Computed values

A (10-10)-oriented surface of La₃MnFeS₇ (space group P6₃, #173) (outermost layer a half-occupied layer of Mn, subsurface S) was studied in r2SCAN, where its scalar surface stress ½ Tr f (positive if tensile) equals 0.1 N/m.